- CsReCl4 (P4/mmm): r2SCAN+rVV10 formation energy -1.38 eV/atom